Calculated properties

low-density a-InGaZnO4 (ρ = 5.53 g/cm³), O atom (bonded to 1 In, 1 Ga and 2 Zn at 1.84 to 2.28 Å), defect-free, quenched sample 8 / r2SCAN with semicore states (remark: such values missed their lab check; a learned potential made the glass) / ¹⁷O NMR quadrupolar coupling parameter C_Q -2.74 MHz
amorphous In-Ga-Zn oxide (In:Ga:Zn = 1:1:2), O atom (bonded to 1 In, 1 Ga and 2 Zn; to 1 Ga and 2 Zn without the defect; 3.09 Å from the defect) at an O vacancy holding one H (charge +1; as H on metal; the missing O was bonded to 1 In and 2 Zn; nearest metals Zn at 1.8 Å, In at 2.0 Å, Zn at 2.8 Å, Zn at 2.9 Å and Zn at 3.0 Å) / HSE06 on r2SCAN geometries (remark: such values missed their lab check; a learned potential made the glass) / ¹⁷O NMR quadrupolar coupling parameter C_Q 2.99 MHz
a-In-Zn-O (cation ratio In:Zn = 1:3), O atom (bonded to 4 Zn at 1.93 to 2.01 Å), defect-free, quenched sample 2 / HSE06 on r2SCAN geometries (remark: such values missed their lab check; a learned potential made the glass) / ¹⁷O NMR quadrupolar coupling parameter C_Q 2.23 MHz
amorphous In-Ga-Zn oxide (In:Ga:Zn = 1:3:6), O atom (bonded to 1 In, 2 Ga and 1 Zn at 1.84 to 2.36 Å), defect-free, quenched sample 2 / HSE06 on r2SCAN geometries (remark: such values missed their lab check; a learned potential made the glass) / ¹⁷O NMR quadrupolar coupling parameter C_Q 3.49 MHz
amorphous phase of In-Ga-Zn-O with 5:1:3 cation stoichiometry, O atom (bonded to 3 In and 1 Zn; 3.83 Å from the defect) at interstitial H (charge +1; as a hydroxyl; nearest metals In at 2.5 Å, In at 2.6 Å, In at 2.7 Å, In at 2.7 Å and In at 3.0 Å) / HSE06 on r2SCAN geometries (remark: such values missed their lab check; a learned potential made the glass) / ¹⁷O NMR quadrupolar coupling parameter C_Q 3.78 MHz
amorphous In-Ga-Zn oxide (In:Ga:Zn = 2:3:1), O atom (bonded to 1 In and 2 Ga at 1.84 to 2.41 Å), defect-free, quenched sample 2 / r2SCAN (remark: such values missed their lab check; a learned potential made the glass) / ¹⁷O NMR quadrupolar coupling parameter C_Q 4.11 MHz / EFG tensor asymmetry 0.78
a-In-Ga-O (cation ratio In:Ga = 1:1), O atom (bonded to 2 In and 1 Ga at 1.83 to 2.20 Å), defect-free, quenched sample 2 / r2SCAN with semicore states (remark: such values missed their lab check; a learned potential made the glass) / ¹⁷O NMR quadrupolar coupling parameter C_Q 4.74 MHz
amorphous phase of In-Ga-Zn-O with 2:1:3 cation stoichiometry, O atom (bonded to 3 In and 1 Zn at 1.98 to 2.25 Å), defect-free, quenched sample 1 / r2SCAN (remark: such values missed their lab check; a learned potential made the glass) / ¹⁷O NMR quadrupolar coupling parameter C_Q 3.10 MHz / EFG tensor asymmetry 0.14
a-In-Zn-O (cation ratio In:Zn = 1:2), O atom (bonded to 1 In and 3 Zn; 2.84 Å from the defect) at an O vacancy (charge 0; the missing O was bonded to 1 In and 3 Zn; nearest metals In at 1.9 Å, Zn at 2.0 Å, Zn at 2.5 Å, Zn at 2.6 Å and Zn at 3.3 Å) / HSE06 on r2SCAN geometries (remark: such values missed their lab check; a learned potential made the glass; the structure isn't a minimum in HSE06; includes a lasting rearrangement of the glass) / ¹⁷O NMR quadrupolar coupling parameter C_Q 1.36 MHz
a-Ga-Zn-O (cation ratio Ga:Zn = 1:2), O atom (bonded to 1 Ga and 2 Zn; 2.97 Å from the defect) at an O vacancy holding two H (charge 0; as two H on metals; the missing O was bonded to 1 Ga and 3 Zn; nearest metals Zn at 1.6 Å, Ga at 1.9 Å, Zn at 1.9 Å, Zn at 3.0 Å and Zn at 3.2 Å) / r2SCAN (remark: such values missed their lab check; a learned potential made the glass; the sign means little, as η is near 1) / ¹⁷O NMR quadrupolar coupling parameter C_Q 4.77 MHz / EFG tensor asymmetry 0.94
amorphous phase of In-Ga-Zn-O with 3:1:2 cation stoichiometry, O atom (bonded to 2 In and 2 Zn; 2.68 Å from the defect) at an O vacancy holding one H (charge -1; as H on metal; the missing O was bonded to 3 In and 1 Zn; nearest metals In at 1.7 Å, In at 2.1 Å, In at 2.5 Å, In at 2.7 Å and Zn at 3.7 Å) / r2SCAN (remark: such values missed their lab check; a learned potential made the glass; it may ionize in a larger cell; metals trap two of the electrons, and in HSE06 such forms are almost never as stable as charge +1) / ¹⁷O NMR quadrupolar coupling parameter C_Q -3.09 MHz / EFG tensor asymmetry 0.67
amorphous phase of In-Ga-Zn-O with 3:1:1 cation stoichiometry, O atom (bonded to 3 In and 1 Zn at 2.10 to 2.27 Å), defect-free, quenched sample 3 / LAK on r2SCAN geometries (remark: such values missed their lab check; a learned potential made the glass) / ¹⁷O NMR quadrupolar coupling parameter C_Q -2.36 MHz
amorphous phase of In-Ga-Zn-O with 1:4:1 cation stoichiometry, O atom (bonded to 1 In, 1 Ga and 1 Zn; 3.44 Å from the defect) at an O vacancy holding one H (charge -1; as H on metal; the missing O was bonded to 1 In and 2 Ga; nearest metals Ga at 1.5 Å, In at 1.6 Å, Ga at 2.3 Å, Ga at 3.3 Å and Zn at 3.6 Å) / HSE06 on r2SCAN geometries (remark: such values missed their lab check; a learned potential made the glass; metals trap two of the electrons, and in HSE06 such forms are almost never as stable as charge +1) / ¹⁷O NMR quadrupolar coupling parameter C_Q 4.06 MHz
amorphous phase of In-Ga-Zn-O with 2:1:2 cation stoichiometry, O atom (bonded to 2 In and 2 Zn; to 2 In and 1 Zn without the defect; 2.94 Å from the defect) at an O vacancy holding two H (charge +2; as one H on metal and a hydroxyl; the missing O was bonded to 1 In, 1 Ga and 2 Zn; nearest metals Zn at 1.8 Å, Zn at 2.0 Å, Ga at 2.2 Å, In at 2.9 Å and Zn at 3.3 Å) / HSE06 on r2SCAN geometries (remark: such values missed their lab check; a learned potential made the glass) / ¹⁷O NMR quadrupolar coupling parameter C_Q 3.37 MHz
a-Ga-Zn-O (cation ratio Ga:Zn = 1:1), O atom (bonded to 3 Zn at 1.87 to 1.89 Å), defect-free, quenched sample 1 / r2SCAN (remark: such values missed their lab check; a learned potential made the glass) / ¹⁷O NMR quadrupolar coupling parameter C_Q 4.13 MHz / EFG tensor asymmetry 0.38
amorphous In-Ga-Zn oxide (In:Ga:Zn = 4:2:3), O atom (bonded to 1 In and 2 Zn; 3.04 Å from the defect) at an O vacancy holding two H (charge 0; as two H on metals; the missing O was bonded to 3 In and 1 Zn; nearest metals Zn at 2.1 Å, In at 2.2 Å, In at 2.3 Å, In at 2.5 Å and Zn at 3.1 Å) / r2SCAN (remark: such values missed their lab check; a learned potential made the glass) / ¹⁷O NMR quadrupolar coupling parameter C_Q 4.41 MHz / EFG tensor asymmetry 0.70
amorphous phase of In-Ga-Zn-O with 10:1:1 cation stoichiometry, O atom (bonded to 3 In; 2.78 Å from the defect) at an O vacancy holding one H (charge +1; as H on metal; the missing O was bonded to 3 In; nearest metals In at 2.1 Å, In at 2.2 Å, In at 2.3 Å, In at 3.5 Å and In at 3.8 Å) / r2SCAN (remark: such values missed their lab check; a learned potential made the glass) / ¹⁷O NMR quadrupolar coupling parameter C_Q 5.25 MHz / EFG tensor asymmetry 0.22
a-In-Ga-O (cation ratio In:Ga = 1:5), O atom (neighbours Ga at 1.84 Å (which has 4 O), Ga at 1.89 Å (4 O), In at 2.20 Å (5 O); 2.44 Å from the defect) at an O vacancy (charge +2; the missing O was bonded to 3 Ga; nearest metals Ga at 2.1 Å, Ga at 2.6 Å, Ga at 2.7 Å, Ga at 3.1 Å and Ga at 3.4 Å) / HSE06 on r2SCAN geometries (remark: such values missed their lab check; a learned potential made the glass; includes a lasting rearrangement of the glass) / ¹⁷O NMR quadrupolar coupling parameter C_Q 6.41 MHz / EFG tensor asymmetry 0.47
a-Ga-Zn-O (cation ratio Ga:Zn = 5:1), O atom (bonded to 3 Ga; 3.42 Å from the defect) at an O vacancy holding two H (charge +2; as one H on metal and a hydroxyl; the missing O was bonded to 2 Ga and 2 Zn; nearest metals Ga at 1.8 Å, Zn at 2.2 Å, Ga at 2.3 Å, Zn at 2.5 Å and Ga at 3.2 Å) / HSE06 on r2SCAN geometries (remark: such values missed their lab check; a learned potential made the glass) / ¹⁷O NMR quadrupolar coupling parameter C_Q 6.25 MHz
amorphous phase of In-Ga-Zn-O with 1:2:1 cation stoichiometry, O atom (neighbours Ga at 1.95 Å (which has 5 O), Ga at 2.09 Å (5 O), In at 2.13 Å (4 O), In at 2.32 Å (6 O); 2.85 Å from the defect) at interstitial H (charge -1; as H on metal; nearest metals In at 1.8 Å, In at 2.6 Å, In at 3.2 Å, In at 3.4 Å and Ga at 3.4 Å) / LAK on r2SCAN geometries (remark: such values missed their lab check; a learned potential made the glass; usually not the lowest form at this charge) / ¹⁷O NMR quadrupolar coupling parameter C_Q -2.73 MHz / EFG tensor asymmetry 0.32
amorphous In2O3, O atom (bonded to 4 In at 2.17 to 2.27 Å), defect-free, quenched sample 4 / r2SCAN (remark: such values missed their lab check; a learned potential made the glass) / ¹⁷O NMR quadrupolar coupling parameter C_Q 2.62 MHz / EFG tensor asymmetry 0.64